Compound  Symmetry  System  Method  Remark  Magnetization M [μ_B/atom]
TiK2F5  Immm  (100) surface plane, film 8.0 angstroms in thickness  HSE  -  0.1
Ta2TiSe4  C2/m  (110) surface plane, film 13.1 angstroms in thickness  HISS  -  0.2
Rh5Cr  P-62m  (10-10) surface plane, film 4.0 angstroms in thickness  LDA+SOC  -  0.3
L12 Fe3Ni  Pm-3m  (111) surface, 8.0 Å film  GGA-PBEsol  -  2.0
GdPtSi  I41md  (100) surface, 8.2 Å film  GGA-PBEsol  -  2.4
Pd2Ti  -  (001)-oriented slab, ca. 9 Å thick, outermost palladium exchanged for cobalt  GGA-PBEsol  -  0.1
VNb2O6  C2/m  -  rSCAN  -  0.3
Fe3Sc2Si  P6_3/mmc  -  GGA-PBEsol  -  0.6
CrTa2S5Se  Cm  -  rVV10  -  0.2
gamma-MnO2  C2/m  (001) surface, 10.5 Å film  GGA-PBEsol  not the ground state  1.0
Mn8Fe3NiAs4  P-43m  -  r²SCAN  doubtful  0.9
Pt8Cr2V  Immm  -  HSE  -  0.6
AlNiRuMn  F-43m  (110) surface plane, film 6.2 angstroms in thickness  SOGGA  -  0.9
Ag2PrLaO5  Cm  -  HSE  -  0.2
FePt5  P4/mmm  -  GGA-PBEsol  -  0.6
OsLaRa2O6  Fm-3m  -  HSE  not the ground state  0.3
Ti3FeCoIr  I4/mmm  -  r²SCAN  -  0.3
RhFeBaAs2  I-4m2  (100) surface plane, film 4.0 angstroms in thickness  PBEsol+SOC  -  0.5
CrNa3O4  I-42m  (100) surface plane, film 12.5 angstroms in thickness  GAM  -  0.1
TaFeSr2O6  P2_1/c  (010) surface plane, film 11.2 angstroms in thickness  GGA-PBEsol  not the ground state  0.5
CsVSe2  C2/c  (100) surface, 10.5 Å film  GGA-PBEsol  -  0.1
HoOH  F-43m  (110) surface plane, film 9.2 angstroms in thickness  HSE  -  1.3
AlCu5Co  I4mm  (100) surface plane, film 5.2 angstroms in thickness  r²SCAN  doubtful: the cells may differ in a second way, such as a distortion that only some of them made, so their differences needn't come from the stated change  0.3
AuBe5-type Pt5U  -  -  r2SCAN-L  -  0.1
CoTi2S4  C2/m  (100) surface, 11.0 Å film  GGA-PBEsol  -  0.1
RhCoF6  R-3  (11-20) surface plane, film 9.9 angstroms in thickness  GGA-PBEsol  -  0.5
Al2FeMn3B4  Cm  -  r²SCAN  doubtful  0.3
RhIr2Fe  I-4m2  (100) surface plane, film 5.6 angstroms in thickness  BEEF-vdW  -  0.9
Co2FeB  Pnma  -  GGA-PBEsol  -  1.1
rhombohedral NdOF  R-3m  (11-20) surface, 5.9 Å film  GGA-PBEsol  -  1.0
V2ZnMgO6  Amm2  -  TM  -  0.2
Heusler InAu2Dy  -  -  r²SCAN  -  1.2